A surface O atom (bonded to H and 3 Hf; donating an H bond to S; 1.3 Å below the adsorbate-free surface's top heavy atom) beside reacted H2S (split into SH (on Hf) and H (on O)) on HfO₂(1̄11) (monoclinic, hydroxylated, 2.3 terminal OH + 2.3 bridging OH + 2.3 H₂O per nm²) (θ = 0.76 nm⁻²) was studied in r2SCAN+rVV10 (remark: other products may be lower), where its d(O–H) equals 1.00 angstrom, its smallest bonded O–Hf distance equals 2.12 angstrom, its maximum O–Hf bond length equals 2.69 angstrom and its H-to-acceptor separation in the H bond donated to sulfur equals 2.07 angstrom.
Within r2SCAN+rVV10, a surface O atom (bonded to H and Si, and to B of the adsorbate; donating an H bond to O; 0.1 Å below the adsorbate-free surface's top heavy atom) beside intact adsorbed BI3 on low-cristobalite SiO₂ (101) facet terminated by single silanols at 4.9/nm² (θ = 0.61 nm⁻²) is found to have a d(O–H) of 1.00 angstrom, a d(O–Si) of 1.72 angstrom, an O–B bond length to the adsorbate of 1.52 angstrom and a H-to-acceptor separation in the H bond donated to oxygen of 1.78 angstrom.
A surface O atom (bonded to H and Sn, and to Ga of the adsorbate; level with the adsorbate-free surface's top heavy atom; one of 2 alike) beside the adsorbed product of the step O-H* + O-GaMe2* → (O)2GaMe* + CH4 (earlier: GaMe3 binds at O-H and loses Me as CH4) on hydroxylated rutile SnO2(110), with 4.7 terminal OH and 4.7 bridging OH per nm² (coverage 0.78 per nm²) was studied in r2SCAN+rVV10 (remark: the product may have lower forms), where its d(O–H) equals 0.97 angstrom, its d(O–Sn) equals 2.08 angstrom and its O–Ga bond length to the adsorbate equals 2.05 angstrom.
Within r2SCAN+rVV10, a surface O atom (bonded to H and 2 La; accepting an H bond from O; 0.1 Å below the adsorbate-free surface's top heavy atom) beside reacted SiH2I2 (split into H2ISi (on O) and I (on La)) on hexagonal La₂O₃(0001) hydroxylated to 10.0 OH groups/nm² (θ = 0.83 nm⁻²) (remark: one of several forms of this termination; the surface is metastable, as it has a lower form; other products may be lower) is found to have a d(O–H) of 0.96 angstrom, a smallest bonded O–La distance of 2.50 angstrom, a maximum O–La bond length of 2.52 angstrom and a H···acceptor distance of the hydrogen bond accepted from O of 1.53 angstrom.